DFT results

Formula, Symmetry, Method, Lowest optical phonon at Γ (negative if imaginary) by r2SCAN+U [cm⁻¹], Highest phonon at Γ without the LO shift by r2SCAN+U [cm⁻¹], Lowest phonon among the waves that double the cell (negative if imaginary) by r2SCAN+U [cm⁻¹], "Most imaginary phonon (negative, or 0 if there is none) by r2SCAN+U [cm⁻¹]", Top of the phonon spectrum by r2SCAN+U [cm⁻¹], Mean phonon frequency by r2SCAN+U [cm⁻¹]
MgBeTe2, I-42d, "r2SCAN+U, harmonic", 70, 448, 52, 0, 457, 211